First-principles data

| crystal | symmetry | theory | result |
|---|---|---|---|
| Hf$_2$FePdCu$_2$Al$_2$ | P$\bar{4}$m2 | r²SCAN | electrons per atom (filled shells, Cu 3d) 9.7; band centre from the Fermi level (filled shells, Cu 3d) -3.63 eV; electrons per atom (filled shells, Al 3p) 2.6; band centre from the Fermi level (filled shells, Al 3p) -3.18 eV |
| ZrOsP | P$\bar{6}$2m | r²SCAN | electrons per atom (filled shells, Zr 4d) 3.2; band centre from the Fermi level (filled shells, Zr 4d) -3.26 eV; electrons per atom (filled shells, Os 5d) 7.0; band centre from the Fermi level (filled shells, Os 5d) -3.10 eV; electrons per atom (filled shells, P 3p) 3.6; band centre from the Fermi level (filled shells, P 3p) -5.40 eV |
| CdCr$_2$(P$_2$O$_7$)$_2$ | P$\bar{1}$ | r2SCAN+U | electrons per atom (filled shells, O 2p) 5.0; band centre from the valence band top (filled shells, O 2p) -3.98 eV |
| Li$_2$Mn$_2$CrO$_6$ | P2$_1$ | r2SCAN+U | electrons per atom (filled shells, Mn 3d) 4.9; band centre from the valence band top (filled shells, Mn 3d) -4.34 eV; electrons per atom (filled shells, Cr 3d) 4.1; band centre from the valence band top (filled shells, Cr 3d) -2.50 eV; electrons per atom (filled shells, O 2p) 5.1; band centre from the valence band top (filled shells, O 2p) -3.81 eV |